First-principles data

Q: What does HSE06 give for a vacancy–vacancy defect pair (V(O)–V(Zr)) in ordered Hf0.5Zr0.5O2 in Pc, no. 7 (on the O site with 1 Hf + 2 Zr neighbours at a mean 2.11 Å, net spin 0 μB at charge -2 and 1 μB at charge -3) (remark: the host also self-traps holes; such values missed their lab check)?
A: The PL band width W(0 K) for hole capture by the -3 state is 0.53 eV.

Q: What does PBE0-D3(BJ)//ωB97X-D3(BJ) give for the gas-phase addition Mo((CH3)3CN)2Cl2 + H2O → Mo((CH3)3CNH)((CH3)3CN)(OH)Cl2 (remark: not checked against measurements)?
A: The enthalpy of activation at 298 K (singlet pathway, from separated reactants) is 41.0 kJ/mol.

Task: estimate the r2SCAN+rVV10 result for the reaction O-H* + SiMe2(OMe)2 → O-SiMe2(OMe)* + MeOH (first ligand exchange) on hydroxylated α-Al2O3(0001), with 15.3 bridging OH per nm² (1.37 nm² cell) (remark: this method missed its lab check on barriers; a higher saddle may lie on the way).
Answer: activation energy from the adsorbed state 1.34 eV, ΔE‡ relative to separated reactants 0.52 eV, reverse activation barrier E_a,r with respect to the adsorbed products 1.36 eV and effective activation barrier E_eff (maximum height of any state above any preceding state, desorption included) 1.34 eV

Q: What does r2SCAN+rVV10 give for the band of the rock of CH3 bonded to N (mixed with the antisymmetric N-C stretch of CH3 bonded to N; the 4th highest in wavenumber of 4 such; one mode per cell) at the reacting site after the step SiMe3(NMe2) → SiMe3* + NMe2* on pristine Mo(110) (1.1 nm² cell) (remark: not checked against measurements; the product may have lower forms)?
A: The IR band intensity per simulation cell (electric field along the surface normal) is 0.0 km/mol.

Q: What does HSE06 on r2SCAN+rVV10 geometries give for polar orthorhombic (Pca21) Hf0.5Zr0.5O2 with Mg on 3.12% of the cation sites and Ta on 6.25% of the cation sites (stress-free, one quasi-random Zr15Hf14Ta2MgO64 cell, lowest unconstrained path found for polarization reversal in 32 formula units) (remark: not checked against measurements)?
A: The energy barrier to polarisation reversal, ΔE_b is 60.9 meV per formula unit.

Task: estimate the HSE06 result for near-interface O interstitial in HfSiO4/Si(001) (0.8 Å into the Si from interface 2, the lower (001) face of Si against HfSiO4, bonded to 2 Si at charge 0, bonded to 1 Hf + 1 Si at charge -2) (remark: one site in one model; its depth differs with its charge).
Answer: total spin magnetic moment (q = -1) 1 Bohr magnetons, shortest bond distance from the O atom, to a neighbouring Si, charge state -1 1.610 Å, IAO partial charge on O (charge state -1) -0.88 e and largest local magnetic moment by Hirshfeld analysis, on Si, charge state -1 0.50 Bohr magnetons

Q: What does HSE06 on r2SCAN geometries give for an O atom (bonded to 3 In at 2.05 to 2.12 Å) in amorphous In2O3 (defect-free, quenched sample 6) (remark: such values missed their lab check; a learned potential made the glass)?
A: The NQCC C_Q for ¹⁷O is 4.40 MHz.

Task: estimate the harmonic transition-state theory on rev-vdW-DF2 result for the reaction CH2N* → HCN* + H* on Ru/Si-terminated CsCl-type RuSi(110) precovered with 14.4 Si per nm² (0.97 nm² cell) (remark: this method missed its lab check on clean surfaces' barriers).
Answer: log10(k_1/s⁻¹), forward step, T = 200 °C -5.4, log10(k_1/s⁻¹), forward step, T = 300 °C -2.1 and log10(k_1/s⁻¹), forward step, T = 400 °C 0.2

Task: estimate the LAK on r2SCAN geometries result for a Ga atom (bonded to 5 O; 3.88 Å from the defect) at an O vacancy (charge 0; the missing O was bonded to 1 In and 2 Zn; nearest metals Zn at 1.6 Å, In at 1.6 Å, Zn at 1.9 Å, Ga at 3.4 Å and Ga at 3.6 Å) in a-In–Ga–Zn–O with cation ratio In:Ga:Zn = 1:2:1 (remark: such values missed their lab check; a learned potential made the glass; the sign means little, as η is near 1).
Answer: ⁷¹Ga C_Q 9.0 MHz

Q: What does ωB97X-D3(BJ) give for the reactant-side complex (gas-phase ligand exchange, InF3 + Ga(CH3)3 → In(CH3)F2 + Ga(CH3)2F) (singlet)?
A: The Ga–F distance (bond formed in the reaction) is 5.09 Å and the Mayer bond order (MBO) of the Ga–F bond created during the reaction is 0.00.

Task: estimate the LAK on r2SCAN geometries result for anatase TiO2 (I41/amd) with Sb on 6.25% of the Ti sites (1.8×10²¹ cm⁻³) (periodic array of neutral dopants, at the undoped r2SCAN lattice, no spin-orbit coupling) (remark: the same calculation in HSE06 missed its lab check).
Answer: m*_opt (electrons) 1.17 m0 and bare plasma energy 1.47 eV

Q: What does optB86b-vdW on r2SCAN geometries give for Li migration by the vacancy mechanism in NbB2 in P6/mmm (on Nb's site, paired with a vacancy of Nb) (remark: not checked against measurements; activation energies built on it missed their lab check)?
A: The migration energy in the (001) plane is 5.83 eV, the upper bound on the migration barrier for three-dimensional diffusion is 8.54 eV and the energy of the highest solute–vacancy exchange transition state above the lowest-energy solute–vacancy pair is 1.95 eV.

Q: What does RPBE on rescaled r2SCAN geometries give for a freestanding (010) thin film (t = 3.09 nm) of TiSi2 in Fddd, no. 70 (with a the shortest axis and c the longest, 45 atomic layers, both faces Si-terminated and cut 0.72 Å above the next Ti layer, 300 K, current along [100]) (remark: not checked against measurements)?
A: The ballistic electrical conductance per unit width with a rigid -0.2 eV shift of the Fermi level is 26.4 G₀/nm, the ballistic electrical conductance per unit width with a rigid -0.1 eV shift of the Fermi level is 25.7 G₀/nm, the ballistic electrical conductance per unit width with a rigid +0.1 eV shift of the Fermi level is 21.3 G₀/nm and the ballistic electrical conductance per unit width with a rigid +0.2 eV shift of the Fermi level is 18.7 G₀/nm.

Task: estimate the HISS result for Se on As's site next to interstitial H in zinc-blende GaAs in F-43m (net spin 0 μB at charge +2 and 1 μB at charge +1, in a metastable form at charge +1) (remark: one charge is never the lowest (negative U); the pair isn't bound at some charges; such values missed their lab check).
Answer: classical (Franck-Condon) emission energy for radiative electron capture at charge +2 0.22 eV, vertical electron photoionization energy of the defect in charge state +1 1.04 eV, photon energy of vertical emission on hole capture at charge +1, if radiative 0.68 eV and vertical excitation energy from the VBM to the defect level, initial charge state +2 1.50 eV

Task: estimate the collision-limit rate theory on CCSD(T)//ωB97X-D3(BJ) result for the gas-phase ligand exchange HfH2I2 + SiH4 → HfH3I + SiH3I (remark: not checked against measurements; no saddle was found, and the real rate may be far lower; a second search found a slower path, over a saddle).
Answer: log10 of the upper-bound bimolecular rate constant in cm³/(molecule·s) at 100 °C (high-pressure limit) -27.8, log10 of the upper-bound bimolecular rate constant in cm³/(molecule·s) at 200 °C (high-pressure limit) -23.7, log10 of the upper-bound bimolecular rate constant in cm³/(molecule·s) at 300 °C (high-pressure limit) -21.0 and log10 of the upper-bound bimolecular rate constant in cm³/(molecule·s) at 400 °C (high-pressure limit) -19.1

Q: What does r2SCAN give for interstitial molybdenum (Mo(i)) in baddeleyite-type HfO2?
A: The Q_Bader(Mo), q = -1 is 0.51 e and the Q_Bader(Mo), q = -2 is 0.28 e.

Q: What does r2SCAN give for Si on Y's site next to interstitial O in cubic Y2O3 in Ia-3 (charge -1, C1 symmetry, local vibrational mode: the 2nd highest of 5 found about its light atoms) (remark: its lab check passed, but had no case like this)?
A: The harmonic vibrational frequency is 887 cm-1 and the harmonic frequency with the defect's ²⁸Si replaced by ³⁰Si is 874 cm-1.

Task: estimate the r2SCAN with a full core hole result for an O atom (neighbours Ga at 1.81 Å (which has 4 O), Zn at 2.01 Å (3 O), In at 2.43 Å (6 O), In at 2.51 Å (6 O); 3.15 Å from the defect) at an O vacancy (charge 0; the missing O was bonded to 3 In and 1 Zn; nearest metals In at 1.7 Å, Zn at 1.8 Å, In at 2.1 Å, In at 2.6 Å and Zn at 3.5 Å) in amorphous In-Ga-Zn oxide (In:Ga:Zn = 2:1:2) (1 eV broadening, energy scale calibrated to ZnO's measured peak) (remark: such values missed their lab check; a learned potential made the glass).
Answer: leading-edge position of the O K-edge XAS at σ_abs = 0.25 Mb 531.85 eV, O K-edge XAS intensity-weighted average energy (IWAE, 528–548 eV) 538.22 eV, O K-edge XANES peak energy (peak 1 of 2) 533.4 eV and O K-edge NEXAFS peak energy (2nd peak out of 2) 538.9 eV

Task: estimate the r2SCAN result for an Bi atom inserted into amorphous Cu50Ta50 (relaxed from the largest voids, mean over sites) (remark: a learned potential made the glass).
Answer: atoms-in-molecules (AIM) charge on Bi in its relaxed site -0.40 e, Bader volume of Bi at its equilibrium site 22.1 Å3, local moment on the Bi atom at its resting site 0 Bohr magnetons and first-neighbour distance of the Bi atom at its local energy minimum 2.59 Å

Task: estimate the HSE06 on r2SCAN geometries result for an O atom (bonded to 1 In and 2 Ga; 3.33 Å from the defect) at an O vacancy (charge 0; the missing O was bonded to 1 In and 3 Ga; nearest metals Ga at 1.6 Å, Ga at 1.7 Å, Ga at 2.3 Å, In at 2.7 Å and Ga at 3.2 Å) in amorphous InGaO_x (In/Ga = 1/2) (remark: such values missed their lab check; a learned potential made the glass).
Answer: NQCC C_Q for ¹⁷O 5.25 MHz

Q: What does r2SCAN give for a Zn atom (bonded to 3 O; 3.98 Å from the defect) at an O vacancy holding one H (charge +1; as H on metal; the missing O was bonded to 2 Ga and 1 Zn; nearest metals Ga at 1.9 Å, Zn at 2.0 Å, Ga at 2.5 Å, Ga at 2.5 Å and Zn at 3.5 Å) in amorphous GaZnO_x (Ga/Zn = 2/1) (remark: such values missed their lab check; a learned potential made the glass; includes a lasting rearrangement of the glass)?
A: The electric quadrupole interaction constant C_Q(⁶⁷Zn) is 52.8 MHz and the η (EFG) is 0.41.

Q: What does HSE06 give for a gold–bismuth defect pair (Au(Si)–Bi(Si)) in Si-I (charge -1, spin 1/2, about C1 symmetry, nucleus: Si with 3 Si at 2.32 to 2.36 Å and 1 Au at 2.37 Å, 3.91 Å from the atom with the most spin) (remark: the isotropic part lacks core polarization)?
A: The isotropic part of the ²⁹Si hyperfine tensor is -84.1 MHz and the anisotropic ²⁹Si hyperfine constant b (A∥ = a + 2b) is -21.0 MHz.

Task: estimate the rev-vdW-DF2 result for AbC/CbA-stacked HfSSe over HfSe2 (S, Hf and Se planes from the bottom up) (sites lettered from the bottom, anions in capitals, strained to a common lattice) (remark: not checked against measurements; sensitive to the choice of valence shells).
Answer: relative stacking energy (AbC AcB set to zero) 62.00 meV per unit cell and interlayer spacing d (between the facing atomic planes) 3.559 Å

Q: What does r2SCAN give for an O atom (neighbours Ga at 1.82 Å (which has 4 O), In at 2.04 Å (5 O), In at 2.19 Å (6 O)) in amorphous InGaO_x (In/Ga = 2/1) (defect-free, quenched sample 4) (remark: not checked against measurements; a learned potential made the glass)?
A: The initial-state ΔBE(O 1s) vs. the O mean in the defect-free film is -0.56 eV.

Q: What does optB88-vdW//rev-vdW-DF2 give for the reaction SiH3CH3* → CH3* + SiH3* on Si-terminated CoSi2(111) precovered with 1.3 iPr-amd per nm² (1.49 nm² cell, iPr-amd: N,N'-diisopropylacetamidinate) (remark: the same calculation in rev-vdW-DF2 missed its lab check on clean surfaces' barriers; the clean surface's cell may differ in width; it binds differently on the clean surface)?
A: The ΔE_TS relative to the clean surface (gas-phase reference for both) is 0.10 eV.

Q: What does r2SCAN on HSE06 geometries give for magnesium incorporated on the boron sublattice (Mg(B)) in cubic BN (charge +1, spin 1, about C3v symmetry, nucleus: B with 4 N at 1.55 to 1.57 Å, 2.76 Å from the atom with the most spin, mean of 6 alike) (remark: probably depends on the cell's size)?
A: The C_Q(¹¹B) is -0.08 MHz and the spin density integrated over the atom's Voronoi cell is -0.002 electrons.

Task: estimate the DD-PBE0 on HSE06 geometries result for an aluminum–germanium defect pair (Al(Si)–Ge(Si)) in 4H-SiC in P6_3mc, no. 186 (4H polytype, charge 0, spin 1/2, on the hexagonal site of Si and the hexagonal site of Si, about C1 symmetry, nucleus: Si with 4 C at 1.87 to 1.90 Å, 1.87 Å from the atom with the most spin) (remark: probably depends on the cell's size).
Answer: spin density integrated over the atom's Voronoi cell 0.008 electrons

Q: What does r2SCAN+rVV10 give for a Si atom (in C6H16NSi; bonded to 2 H and N, and to O of the surface) of reacted SiH3(NiPr2) (split into C6H16NSi (on O) and H (on Zn)) on hydroxylated wurtzite ZnO(0001), with 5.6 bridging OH per nm² (coverage 0.92 per nm²) (remark: the slab has an unscreened polarization field; other products may be lower)?
A: The shortest Si-H bond distance is 1.49 Å, the longest Si–H bond length is 1.55 Å, the Si–N bond length is 1.73 Å, the Si–O(surf) bond length is 1.60 Å and the vertical position with respect to the top non-H surface atom prior to adsorption is 1.4 Å.

Task: estimate the HSE06 ΔSCF on r2SCAN+rVV10 geometries result for an N atom (in C2CoNO3; bonded to O and Co) of the adsorbed product of the step Co(CO)3(NO) → Co(CO)2(NO)* + CO on OH-terminated α-cristobalite SiO2(101) bearing 4.9 single Si–OH groups per square nanometer (coverage 0.61 per nm²) (remark: not checked against measurements; the product may have lower forms).
Answer: N 1s binding energy shift relative to N bonded to O and Co in gas-phase Co(CO)3(NO) -1.42 eV

Task: estimate the r2SCAN result for W dopant at the fcc-Cu Σ19[1-10](331) STGB (substituting for Cu 1.8 Å from the boundary plane, one solute atom per 1.11 nm²) (remark: this method missed its lab check).
Answer: solute segregation energy, referenced to a substitutional site in bulk Cu (negative values favour segregation) 0.02 eV

Task: estimate the r2SCAN result for Hf in solid solution in W in Pm-3n, no. 223 (remark: this method missed its lab check on differences between solutes).
Answer: equilibrium E_a for diffusion via vacancies, from the ground-state site 6.94 eV

Q: What does HSE06-D3(BJ)//r2SCAN+rVV10 give for the reaction Co(CO)3(NO) → Co(CO)2(NO)* + CO (neutral ligand's displacement) on β-Si3N4(0001) with mixed NH2 (6.0 per nm²) and NH (6.0 per nm²) termination (1.50 nm² cell) (remark: not checked against measurements; its electronic state is in doubt)?
A: The adsorption energy before reaction (negative if bound) is -0.44 eV, the E_rxn (separated products vs. separated reactants) is 0.07 eV, the reaction energy to the adsorbed product state, referenced to the separated reactants, before desorption is -0.17 eV and the desorption energy of the gas-phase product is 0.25 eV.